tetragonal ZnMn₂O₃ [P4̄m2, No. 115] by HSE => formation energy -1.79 eV/atom